DFT results

At the r2SCAN level, CeIrPt4Si (P4/mmm, no. 123) shows a formation enthalpy of -0.83 eV/atom.